Simulation summary

Task: estimate the r2SCAN+U+rVV10 result for Cl4MnZn (space group R-3m).
Answer: largest atomic moment 4.47 μB, magnetisation 0.00 T and lead of parallel spins over the best other order -2 meV per magnetic atom

Q: What does r²SCAN give for Ir3O8Rb2 (space group R-3m) (remark: the magnetic order is undecided)?
A: The largest atomic moment is 0.39 μB, the magnetisation is 0.00 T, the size of the spin polarisation at Fermi level is 0.00 % and the lead of parallel spins over the best other order is -1 meV per magnetic atom.

Q: What does HSE06 give for CFO3Tl3 (space group P6_3/m)?
A: The computed band gap is 3.48 eV.

Task: estimate the r²SCAN result for CLaMo2Si2 (space group P4/mmm).
Answer: shear modulus 109 GPa and Young's modulus 270 GPa

Q: What does r²SCAN give for ScSi (space group Pnma)?
A: The formation energy is -0.86 eV per atom.

Task: estimate the r2SCANh result for Mg16TeS15 (space group I-43m).
Answer: formation energy -1.63 eV per atom

Task: estimate the r2SCAN+rVV10 result for the (201) Cd8CuSb15 surface (space group P1).
Answer: surface energy 0.49 J/m²

Q: What does r²SCAN give for the (112) RhScSi surface (space group Pnma)?
A: The surface energy is 1.81 J/m².

Task: estimate the r2SCAN+U ΔSCF, scaled to measurement result for KLuSe2 (space group R-3m).
Answer: estimated energy of Ce³⁺'s lowest 4f-5d absorption 2.39 eV

Q: What does r²SCAN give for dilute-limit Ge incorporation in Co5Fe2 (space group C2/m)?
A: The heat of solution of Ge is -0.10 eV, the heat of solution of Ge at saturation is 0.28 eV and the change of volume by one atom of Ge is 1.4 Å³.

Q: What does HSEsol give for Pb7BeGa16Te16Se16 (space group P1)?
A: The computed band gap is 1.82 eV.

Q: What does G0W0 with the Bethe-Salpeter equation (from r2SCAN) give for AlO4Sb (space group Pbcn)?
A: The computed optical gap by G0W0 and the Bethe-Salpeter equation is 3.90 eV, the energy of the lowest direct exciton by G0W0 and the Bethe-Salpeter equation is 3.90 eV and the computed binding energy of the exciton that the optical gap counts is 0.28 eV.